Within LDA, an antiparallel ZrSe2 homobilayer switching from AbC AcB to AbC BaC stacking by interlayer sliding (site order: bottom to top, uppercase = anion) (remark: not checked against measurements; rough, as the gap is nearly or fully closed) is found to have a change in the vacuum-to-vacuum electric potential difference, top minus bottom of -241.9 mV, a switchable 2D polarisation (half the magnitude of the change in vertical dipole per unit area) of 1.071 pC/m, an energy barrier to lateral sliding of the layers of 11.97 meV per unit cell, an interlayer sliding barrier per unit area of 1.005 meV Å⁻² and a τ_max for interlayer sliding of 238 MPa.

Within HSE06-D3//r2SCAN+rVV10, MoCl5 adsorbed on the hydroxylated (10-10) surface of wurtzite ZnO carrying 3.0 terminal OH, 3.0 bridging OH and 3.0 H2O per nm² (molecular adsorption, coverage 0.75 nm⁻²) (remark: not checked against measurements; at best metastable, as a reacted form is lower in r2SCAN+rVV10; a bond of the surface opens) is found to have an adsorption energy (negative if bound) of -3.04 eV.

the gas-phase reaction Hf(vinyl)4 → Hf(vinyl)3 + vinyl was studied in r2SCAN-D4//PBE0-D3(BJ) (remark: not checked against measurements), where its bond dissociation enthalpy, ΔH_298 equals 325.4 kJ/mol.

Within PBE0-D3(BJ)/SMD//B3LYP-D4, the acetic acid attack in water that cleaves the Mo–O bond of a MoO2(OH)-OMoO2OH cluster used to model MoO3 (3 extra explicit H2O, [etchant] = 1 M, incoming ligand coordinates to the metal first) (remark: this method missed its lab check; in ωB97M-V/SMD it lies below a neighboring minimum, so is no barrier from that side; includes the metal's uptake of water; the metal may hold too few waters; forms with a further bridge, which can be much lower, were left out) is found to have a ΔG_TS1 referenced to the separate reactants (Mo–O bond making and H transfer, T = 25 °C) of 3.9 kJ/mol and a G_rel of the 4th TS (Mo–O bond-breaking step, 25 °C, separated reactants as reference) of 27.5 kJ/mol.

The reaction [C6H5O3P]H* + MoCl5 → [C6H5O3P]MoCl4* + HCl at a full inhibitor layer of phenylphosphonic acid (bound by PhPO3H2 + OH* → PC6H6O3* + H2O; 3.4 per nm²), less one molecule per cell, on amorphous SiO2 with 4.1 OH per nm² (1.45 nm² cell, gas at 10 Pa) was studied in transition-state theory on optB88-vdW//r2SCAN+rVV10 (remark: not checked against measurements; from a constrained structure, not a true saddle; one patch of a glass that a learned potential made; the products lie above the transition state; the slab has a lower form; with estimated vibrations), where its activation energy for reaction out of the adsorbed state from the Arrhenius equation at 400 °C equals 1.43 eV, its log10 of the first-order rate constant for reaction of the adsorbed species, in s⁻¹, at 400 °C equals 2.5 and its log10 of the reactive uptake coefficient at 400 °C equals -2.9.

Within PBEsol, O on N's site in a stack of monoclinic HfO2(001) between TaN(001) electrodes (within the electrode, d = 4.3 Å from interface 1, site with 6 Ta bonds, 7.5×10¹³ cm^-2) (remark: one site in one model; includes a wider rearrangement of the stack; only its sign was checked against measurements) is found to have a ΔSBH for electrons (positive = increase in effective work function) of -0.01 eV.

A defect pair of germanium at the gallium position and the gallium vacancy in beta-Ga2O3 (charge 0, spin 1, on the Ga site with 4 O at a mean 1.84 Å and the Ga site with 4 O at a mean 1.84 Å, about C2h symmetry, nucleus: Ga with 4 O at 1.83 to 1.86 Å, 4.28 Å from the atom with the most spin, mean of 2 alike) was studied in DD-PBE0 on HSE06 geometries (remark: the isotropic part lacks core polarization), where its ⁶⁹Ga isotropic hyperfine coupling equals -1.90 MHz and its Ga-69 dipolar hyperfine constant A_dip (A∥ = A_iso + 2A_dip) equals 0.16 MHz.

a pair of neutral Ca and Os atoms in vacuum (lowest electronic state located, positive if the negative end points away from Os) was studied in scalar-relativistic r2SCAN, where its dipole moment function μ(R) at R = 1.3 Å equals -0.14 D, its dipole moment function μ(R) at R = 1.4 Å equals -0.89 D, its dipole moment function μ(R) at R = 1.5 Å equals -1.67 D, its dipole moment function μ(R) at R = 1.6 Å equals -2.44 D, its dipole moment function μ(R) at R = 1.8 Å equals -5.82 D and its dipole moment function μ(R) at R = 2 Å equals -6.34 D.

Within r2SCAN+rVV10 on rescaled r2SCAN geometries, hydrogen at an interstitial site in molybdenum silicide Mo3Si [Pm-3n] (another low-lying configuration, hydrogen surrounded by 3 molybdenum and 1 silicon atoms, 1.75 Å from the nearest silicon position in the pristine host) (remark: not checked against measurements) is found to have a ZPE-uncorrected site energy measured from the r2SCAN-preferred hydrogen site (4-fold coordinated by molybdenum) of 0.12 eV.

the gas-phase dissociative ionization e⁻ + GaMe2(acac) → GaMe2⁺ + acac + 2 e⁻ (acac: acetylacetonato) was studied in r2SCAN-D4//ωB97X-D3(BJ) (remark: not checked against measurements), where its thermodynamic threshold (T = 0 K) equals 10.61 eV.

the reaction SiH3N(C(CH3)(NCH3))(CH3)* → Me-amd* + SiH3* on Cu(111) (Me-amd: N,N'-dimethylacetamidinate) was studied in rev-vdW-DF2 (remark: this method missed its lab check; it probably has a faster way to split), where its activation energy from the adsorbed reactant equals 0.42 eV and its energy of the activated complex relative to the reactant in the gas phase equals -0.47 eV.

Within transition-state theory on HSE06-D3(BJ)//r2SCAN+rVV10 with a ωB97M-V cluster correction, the etch step (*Ge)3GeF + HF(g) → (*Ge)2GeF2 + *GeH (HF breaking the Ge-Ge back bond) on Ge(111), with one H on each top Ge atom (1.25 nm² cell) (remark: r2SCAN+rVV10 missed its lab check on barriers) is found to have a base-10 logarithm of the reaction rate in s⁻¹ per unoccupied site, starting from the gaseous reactant at 1 Torr and 25 °C of -26.4, a base-10 logarithm of the reaction rate in s⁻¹ per unoccupied site, starting from the gaseous reactant at 1 Torr and 250 °C of -13.8, a base-10 logarithm of the reaction rate in s⁻¹ per unoccupied site, starting from the gaseous reactant at 1 Torr and 600 °C of -7.0, a log10 k (k in s⁻¹, reaction from the adsorbed state, 25 °C) of -22.8, a log10 k (k in s⁻¹, reaction from the adsorbed state, 250 °C) of -7.7 and a log10 k (k in s⁻¹, reaction from the adsorbed state, 600 °C) of 0.3.

Within r2SCAN+rVV10, the reaction B-N + NH3 → B-NH2 + H-N of one molecule with one B-N bond in a-SiBCN containing 8 at.% H (Si$_{28}$B$_{24}$N$_{54}$C$_8$H$_{10}$ cell) (at one 1.44 Å bond picked as typical, with the attacked B bonded to 2 N and 1 C, and the leaving N to 2 B and 1 Si at angles of 98° and 129° to the bond) (remark: the glass is a bond-switching model; this glass's gap and easiest reactions may be those of defects; the attacked bond doesn't fully break) is found to have a calculated Γ-point band gap of the cell at the transition state of 2.92 eV and a calculated product-state energy gap of the cell at the Gamma point of 2.84 eV.

Within CCSD(T)//ωB97X-D3(BJ), the gas-phase dissociative ionization e⁻ + ZnEtBr → ZnEt⁺ + Br + 2 e⁻ (remark: not checked against measurements) is found to have a thermodynamic threshold (T = 0 K) of 11.10 eV.

gaseous IrO2H (name: hydridodioxoiridium) was studied in ωB97M-V//ωB97X-D3(BJ), where its spin degeneracy of the electronic ground state equals 1.

Within HSE06 at r2SCAN's lattice, a defect pair of hydrogen at an interstitial site and oxygen at an interstitial site in zinc-blende Si0.5Ge0.5 (an ordered alloy, charge -1, Cs symmetry, local vibrational mode: the 3rd highest of 8, shared by the defect's O and H) is found to have an ω_harm (64-site cell, 1 k-point) of 906 cm^-1.

Within HSE06, C on O's site with added F near the interface of amorphous SiO2 on amorphous InGaZnO4 (model 2) (6.6 Å into the amorphous InGaZnO4 from interface 1) (remark: one site in one model; includes a wider rearrangement of the stack; an unsure charge correction; not checked against measurements) is found to have an energy gain on capture of a free F atom (positive if bound) without change of the charge state +3 of 5.78 eV, an energy gain on capture of a free F atom (positive if bound), Fermi level at the a-InGaZnO4 valence band maximum of 1.52 eV, a F binding energy with EF at midgap of a-InGaZnO4 (free-atom reference, positive = bound) of 2.83 eV and a F binding energy with EF at the conduction band edge of a-InGaZnO4 (free-atom reference, positive = bound) of 4.14 eV.

Within ωB97X-D3(BJ), gaseous OsH3 (name: osmium trihydride) is found to have a mode 1 harmonic frequency (6 modes sorted low to high) of 692 cm^-1, a mode 2 harmonic frequency (6 modes sorted low to high) of 711 cm^-1, a mode 3 harmonic frequency (6 modes sorted low to high) of 712 cm^-1, a mode 4 harmonic frequency (6 modes sorted low to high) of 2268 cm^-1, a mode 5 harmonic frequency (6 modes sorted low to high) of 2268 cm^-1 and a mode 6 harmonic frequency (6 modes sorted low to high) of 2313 cm^-1.

Within rev-vdW-DF2, CH3C(O)2CHC(CH3)O on Ru(0001) (remark: this method missed its lab check) is found to have a formation energy referenced to gas-phase CH4, H2O and H2 of 4.09 eV.

The initial uptake of HfCl4 after the inhibitor 2,2,6,6-tetramethyl-3,5-heptanedione (enol) (100 Pa; a layer with a one-molecule gap in each cell wherever it stays) on bare copper(111) versus amorphous SiO2, OH coverage 4.1 nm⁻² (precursor gas at 10 Pa) was studied in transition-state theory on rev-vdW-DF2//r2SCAN+rVV10 (no better than guessing on published processes) (remark: this method missed its lab check on sticking probabilities; first steps on ideal surfaces, not a film's selectivity; one patch of a glass that a learned potential made; the limits are for a further step that takes 1 s or no time; the slab has a lower form; this approach missed its lab check on selectivity; uptake on Cu(111) is rough; uptake on SiO2 may be too low), where its minimum log10 ratio of the uptake rate on Cu(111) to that on SiO2 at 150 °C equals -8.7, its minimum log10 ratio of the uptake rate on Cu(111) to that on SiO2 at 250 °C equals -9.8, its minimum log10 ratio of the uptake rate on Cu(111) to that on SiO2 at 350 °C equals -10.1, its upper estimate of log10 of the uptake rate on Cu(111) relative to SiO2 at 150 °C equals 0.1, its upper estimate of log10 of the uptake rate on Cu(111) relative to SiO2 at 250 °C equals 0.4 and its upper estimate of log10 of the uptake rate on Cu(111) relative to SiO2 at 350 °C equals 0.9.

the reaction CNH* → NH* + C* on Si-terminated TiSi(210) (axes b < c < a) was studied in rev-vdW-DF2, where its length of the breaking C-N bond in the transition state equals 1.86 Å, its TS imaginary mode frequency with a frozen slab (absolute value) equals 475 cm^-1, its net Bader charge of the adsorbate at the transition state equals -2.14 e and its ΔZPE‡ (forward) equals -0.06 eV.

the gas-phase reaction Sn(NEt2)4 → Sn(NHEt)(NEt2)3 + C2H4 was studied in transition-state theory on r2SCAN-D4//PBE0-D3(BJ) (remark: not checked against measurements), where its log10(k∞/s⁻¹) at 200 °C equals -14.1, its log10(k∞/s⁻¹) at 300 °C equals -9.3 and its log10(k∞/s⁻¹) at 400 °C equals -5.9.

A Zn atom (bonded to 3 O; to 4 O without the defect; 1.86 Å from the defect) at an O vacancy (charge 0; the missing O was bonded to 1 In, 1 Ga and 1 Zn; nearest metals In at 1.4 Å, Zn at 1.9 Å, Zn at 2.7 Å, Ga at 3.1 Å and In at 3.4 Å) in amorphous oxide with a metal composition of In:Ga:Zn = 4:2:3 was studied in HSE06 on r2SCAN geometries (remark: such values missed their lab check; a learned potential made the glass; the sign means little, as η is near 1), where its ⁶⁷Zn quadrupolar coupling constant C_Q equals 18.5 MHz.

Within rev-vdW-DF2, the adsorbed TaNBr species on the N-terminated (10-11) facet of ε-phase TaN (remark: this method missed its lab check) is found to have a formation energy referenced to solid Ta and gas-phase HBr, NH3 and H2 of -3.08 eV.

a free-standing (110) film of 8 cation layers cut from monoclinic (P21/c) ZrO2 (with 5 H2O taken up on each face per 39 Å² cell) was studied in r2SCAN+rVV10 (remark: not checked against measurements), where its formation energy relative to monoclinic P21/c bulk and gas-phase H2O at 0 K equals -268.2 meV per cation.

one Cs atom on free-standing graphene with a Stone-Wales defect (where it lands) was studied in r2SCAN+rVV10 (remark: this method missed its lab check; the atom heals the defect), where its atom–sheet distance, measured from the sheet's mid-plane equals 2.89 Å.

Boron at an interstitial site in wurtzite GaN (Δμi = 0 for all elements, relative to the elemental phases) was studied in r2SCAN with HSE06 band edges (remark: a lower state may be missing; an unsure finite-size correction; not checked against measurements), where its formation energy with the Fermi level at midgap equals 3.27 eV and its lowest-formation-energy charge state at midgap equals 3 e.

Within PBE0-D3(BJ)/SMD//B3LYP-D4, the wet-etch step in which aqueous HF2⁻ breaks the Ge-H bond of SiGe (modeled as the cluster Ge(SiH3)3-H) (3 extra explicit H2O, [etchant] = 1 M, direct route, no adduct) (remark: this method missed its lab check; the change with temperature is unreliable; ωB97M-V's barriers for Ge and SiGe are far above those from measured etch rates) is found to have a log₁₀(k_TST/s⁻¹) per bond (80 °C, [etchant] = 1 M) of -9.5.

Within HSE06, a Si dangling bond (backed by three C) near the interface of SiO2 on the polar faces of 4H-SiC (model 2) (0.8 Å into the 4H-SiC from interface 1, the Si face, (0001), of 4H-SiC against SiO2) (remark: one site in one model) is found to have a net spin magnetic moment in charge state +1 of 0.00 μB, a nearest-neighbor distance of the Si atom, to C, charge state +1 of 1.809 Å and an atomic charge of Si in the intrinsic atomic orbital basis, charge state +1 of 1.21 e.

Within harmonic transition-state theory on RPBE//rev-vdW-DF2, the elementary step C2H4* → CH2CH* + H* on CH-covered Ir(111) with 7.8 preadsorbed CH per nm² (supercell area of 1.03 nm²) (remark: any barrier to entering the layer is left out) is found to have a log10 γ (reaction probability per gas-phase collision with the surface, no blocking by the layer, 300 °C) of -9.7.

Within HSE06, interstitially incorporated H close to where the HfO2/SiO2 stack meets a strained Si0.75Ge0.25(001) layer pseudomorphic to Si (in the Si0.75Ge0.25 layer, 6.6 Å from its lower (001) boundary with SiO2 (interface 4), +1 state bonded to 2 Si, -1 state to 1 Si) (remark: one site in one model; a metastable level; this method missed its lab check) is found to have a +1/0 CTL relative to the Si0.75Ge0.25 VBM of 0.64 eV, a distance below the Si0.75Ge0.25 CBM of the Fermi level at which charge states +1 and 0 have equal formation energy of 0.27 eV, an ε(+1/0) − E_VBM, a-HfO2 of 4.12 eV, a trap depth below the conduction band of amorphous HfO2, +1/0 transition of 1.44 eV, an ε(+1/0) − E_VBM, a-SiO2 of 4.69 eV and a trap depth below the conduction band of amorphous SiO2, +1/0 transition of 2.79 eV.

Within HSE06-D3//r2SCAN+rVV10, Hf(NMe2)4 adsorbed on aminated monoclinic HfO2(001), with 3.8 bridging NH2 and 3.8 bridging OH per nm² (molecular adsorption, coverage 0.95 nm⁻²) (remark: not checked against measurements; the surface is metastable, as it has a lower form; at best metastable, as a reacted form is lower in r2SCAN+rVV10) is found to have an adsorption energy (negative if bound) of -1.67 eV.